- GaGe₂Sb (110) surface (I4̄2d), film thickness 8.4 Å: HSE06 (remark: doubtful: it includes the strain energy of another functional's geometry) surface energy per unit area 0.78 J/m^2
- Li₃Ba₂NbN₄ (001) surface (C2/c), film thickness 14.3 Å: optB88-vdW (remark: doubtful: it includes the strain energy of another functional's geometry) surface energy per unit area 1.09 J/m^2
- Ta₅Mo (110) surface (P4/mmm), film thickness 6.9 Å: HSE06 (remark: doubtful: it includes the strain energy of another functional's geometry) surface energy per unit area 2.76 J/m^2
- Ag₆Al (001) surface (C2/m), film thickness 12.6 Å: HSE06 (remark: doubtful: it includes the strain energy of another functional's geometry) surface energy per unit area 0.97 J/m^2
- Ti₃Ru₂Cu (110) surface (P4/mmm), film thickness 8.6 Å: vdW-DF3-opt2 (remark: doubtful: it includes the strain energy of another functional's geometry) surface energy per unit area 2.43 J/m^2
- RbK2OsO4 (I-4m2), (100) surface, 9.5 Å film: r²SCAN (remark: doubtful: the reference from which the result counts may be unsound) surface energy per unit area 0.52 J/m^2
- Ba₂NiCu (112̄0) surface (R3m), film thickness 6.4 Å: LDA (remark: doubtful: it includes the strain energy of another functional's geometry) surface energy per unit area 0.86 J/m^2
- BaTiNiAs2 (I-4m2), (100) surface, 12.0 Å film: MS1 (remark: doubtful: it includes the strain energy of another functional's geometry) surface energy per unit area 1.04 J/m^2
- Ti2V2GaS8 (Imm2), (110) surface, 9.7 Å film: GGA-PBEsol surface energy per unit area 0.38 J/m^2
- Ni₃Cu (110) surface (P4/mmm), film thickness 8.7 Å: MEAM (force field) surface energy per unit area 1.75 J/m^2
- Hf₂Fe₃Sn (101̄0) surface (P6₃/mmc), film thickness 8.8 Å: HSE06 (remark: doubtful: it includes the strain energy of another functional's geometry) surface energy per unit area 2.22 J/m^2
- Sc4Ru2PdGa (R-3m), (11-20) surface, 9.1 Å film: r²SCAN surface energy per unit area 1.61 J/m^2
- Ga₂Al₃O₈ (100) surface (C2/m), film thickness 9.0 Å: GGA-PBEsol surface energy per unit area 1.05 J/m^2
- Sn₃As₂S₆ (101̄1) surface (P3̄), film thickness 4.4 Å: GGA-PBEsol surface energy per unit area 0.21 J/m^2
- SrLaCu2Sb2 (P-3m1), (11-20) surface, 4.4 Å film: r²SCAN surface energy per unit area 0.96 J/m^2
- InAl3P4 (Cm), (010) surface, 9.8 Å film: HSE06 surface energy per unit area 0.79 J/m^2
- Ca₄La₂As₃O₂ (101) surface (I4/mmm), film thickness 13.3 Å: SevenNet-0 (machine-learned potential) surface energy per unit area 0.50 J/m^2
- RhPd₂In₆ (112̄0) surface (P3̄m1), film thickness 6.7 Å: GGA-PBEsol surface energy per unit area 0.99 J/m^2
- YScPd₂Ga₂ (112̄0) surface (P3̄m1), film thickness 4.4 Å: WC (remark: doubtful: it includes the strain energy of another functional's geometry) surface energy per unit area 1.59 J/m^2
- Pb₅Se₂Te₃ (100) surface (I4/mmm), film thickness 8.9 Å: r²SCAN+rVV10 (remark: doubtful: it includes the strain energy of another functional's geometry) surface energy per unit area 0.40 J/m^2
- YSc₄ (110) surface (I4/m), film thickness 5.2 Å: HSE06 (remark: doubtful: it includes the strain energy of another functional's geometry) surface energy per unit area 1.26 J/m^2
- Y₃RhGa₃Si₂ (101̄0) surface (P6̄2m), film thickness 17.7 Å: r²SCAN surface energy per unit area 1.22 J/m^2
- TiNb₂Mo₃ (010) surface (Cmm2), film thickness 6.8 Å: GGA-PBEsol surface energy per unit area 2.73 J/m^2
- PtPd4Ni4 (I4/mmm), (110) surface, 11.3 Å film: r²SCAN (remark: doubtful: it includes the strain energy of another functional's geometry) surface energy per unit area 1.74 J/m^2
- Ba₂NH (112̄0) surface (P3̄m1), film thickness 5.8 Å: LDA (remark: doubtful: it includes the strain energy of another functional's geometry) surface energy per unit area 0.81 J/m^2
- MgTiCuIn (P4mm), (110) surface, 10.7 Å film: BEEF-vdW (remark: doubtful: it includes the strain energy of another functional's geometry) surface energy per unit area 1.07 J/m^2
- PtFeO₂ (112̄0) surface (R3̄m), film thickness 8.3 Å: r²SCAN surface energy per unit area 1.24 J/m^2
- SrOs₂O₆ (101̄1) surface (P3̄1m), film thickness 13.6 Å: MACE-MPA-0+D3(BJ) (machine-learned potential) surface energy per unit area 1.00 J/m^2
- LaZnPS (R-3m), (11-20) surface, 4.3 Å film: MACE-MPA-0 (machine-learned potential) surface energy per unit area 0.54 J/m^2
- CsCdAs (100) surface (P4/nmm), film thickness 9.2 Å: GGA-PBEsol surface energy per unit area 0.38 J/m^2
- KTlCl₄ (001) surface (I4₁/a), film thickness 11.3 Å: PBEsol+D3(BJ) (remark: doubtful: it includes the strain energy of another functional's geometry) surface energy per unit area 0.26 J/m^2
- CaCd₂ (101̄0) surface (P6₃/mmc), film thickness 10.3 Å: SevenNet-l3i5 (machine-learned potential) surface energy per unit area 0.38 J/m^2